Crystal	Symmetry	Case	Method	Result
half-Heusler hafnium nickel stannide	F-43m, cubic	temperature: 300, doping: 20	DFT-r2SCAN	Fermi surface complexity factor at room temperature for an electron concentration of 10²⁰ cm⁻³ 4.6; n-type power factor anisotropy at room temperature (best-axis peak over worst-axis value at the same doping) 1.0; Nv*K* for holes (p = 10²⁰ cm⁻³, T = 300 K) 3.2; p-type PF_best/PF_worst at room temperature and the optimal doping for the best axis 1.0
HfGeTe3	Pnma, orthorhombic	temperature: 300, doping: 20	DFT-r2SCAN	Fermi surface complexity factor at room temperature for an electron concentration of 10²⁰ cm⁻³ 4.9; n-type power factor anisotropy at room temperature (best-axis peak over worst-axis value at the same doping) 294.1; Nv*K* for holes (p = 10²⁰ cm⁻³, T = 300 K) 2.7; p-type PF_best/PF_worst at room temperature and the optimal doping for the best axis 195.8; two-signed Seebeck coefficient at room temperature 0.0 μV/K